Computed values

Co₃Cu₂ (space group Immm) (+0.8% strain applied along the [100] axis) was studied in MACE-MPA-0 (machine-learned potential), where its volume equals 11.4 Å³/atom.